- Cu in Fm3̄m, substitutional-interstitial Al-O pair (Al on the Cu site), 108-site supercell, 1.73 Å apart, sharing no host neighbours, O beside 3 Cu: DFT-r2SCAN shortest O-Cu interatomic distance 1.88 Å